First-principles data

Compound  Symmetry  Case  Theory  Remark  Result
monoclinic AsSe2  C2/m  at 4 gigapascals  r2SCAN+D3(BJ)  -  longest Se bond length in the first coordination shell 2.663 Å; relative volume variation -11.08 %
cubic In4Ni4Co4Zr3Hf  P-43m  -  DFT (PBEsol)  -  V/N 15 Å3/atom
orthorhombic Ga3InAsSb3  Amm2  -  hybrid DFT (HSE06)  -  computed direct gap E_g,dir 0.527 eV; median optical excitation energy 3.720 eV
tetragonal BiLaS  P4/nmm  (001) biaxial strain, ε_∥ = -2.4%, ε_⊥ = 0  PET-OMat-S (machine-learned potential)  -  strain energy per atom 19.91 meV atom⁻¹; avg. in-plane stress (+ = tension) -4.990 GPa
tetragonal PtZrGe2  P4/nmm  -  DFT (r2SCAN)  -  density ρ 10.31 g/cm3; mean NN distance 2.699 Å; cell parameter a 3.887 Å; c lattice constant 9.199 Å; avg. NN distance at the Pt site (4 neighbors) 2.606 Å
tetragonal GaAlTa6  P-4m2  -  DFT (r2SCAN)  -  V/N 17 Å3/atom
tetragonal Co2MoW  P4/mmm  -  DFT (r2SCAN)  -  formation energy per atom 0.2 eV/atom
Zn7HgSe7Te  P3m1  -  DFT (PBEsol)  -  formation energy per atom -0.5 eV/atom
Bi3AsS2Te4  R3m  on the lattice of Bi3SbS2Te4  rev-vdW-DF2  doubtful: the gap is so narrow that the bands may be inverted  electron effective mass m* 0.15 m_e
Ti2Cr  I4/mmm  -  MACE-MPA-0 (machine-learned potential)  -  formation energy per atom 0.0 eV/atom
triclinic InAu2Sb  P-1  -  DFT (PBEsol)  -  formation energy per atom -0.1 eV/atom
cubic GaZr3C  Pm-3m  -  PET-OMat-S (machine-learned potential)  -  lowest ω_opt(Γ) (< 0 if imaginary) 123.1 1/cm
tetragonal Mg5Cu  P4/mmm  -  SevenNet-0 (machine-learned potential)  -  lowest ω_opt(Γ) (< 0 if imaginary) 71.89 1/cm
CaZnBiSb  I4/mmm  -  r2SCAN-L  -  density of states within about 0.2 eV of the Fermi energy 0.140 states/eV per atom
tetragonal Ni2TiTa  P4/mmm  -  DFT (PBEsol)  -  formation energy per atom -0.2 eV/atom
trigonal Al4CuCo3  P3m1  -  rVV10  -  net magnetic moment μ 0.4 μB/atom
orthorhombic CrFCl2  Immm  under biaxial strain of +1% in the (001) plane  vdW-DF-C09  doubtful  hole effective mass m_h* harmonically averaged over directions 2.639 m_e
monoclinic MnBGe  P2_1/m  using the MnBSi cell parameters  DFT (r2SCAN)  -  density of states within about 0.2 eV of the Fermi energy 0.170 states/eV per atom
monoclinic NiRu5Si6  C2/m  +2% strain along [010], no Poisson relaxation  DFT (r2SCAN)  -  mean NN distance 2.488 Å; shortest Ni–X distance (X in the first shell) 2.469 Å; longest Ni bond length in the first coordination shell 2.511 Å
orthorhombic PtMg2Sr  Cmcm  -  DFT (PBEsol)  -  V/N 24 Å3/atom
tetragonal PtRh2Sc3  P4/mmm  -  PET-OMAD-S (machine-learned potential)  without LO-TO splitting  highest-frequency Γ mode without LO–TO splitting 287 1/cm
CsKInBi  R3m  -  DFT (PBEsol)  -  computed bandgap energy 0.4 eV
MgCN2  R-3m  -2% uniaxial strain along [0001]  B3LYP  -  computed direct gap E_g,dir 6.212 eV
V2MoGe2  P4/mbm  +2% biaxial strain in the (110) plane, other dimensions held  rVV10  -  density of states within about 0.2 eV of the Fermi energy 0.965 states/eV per atom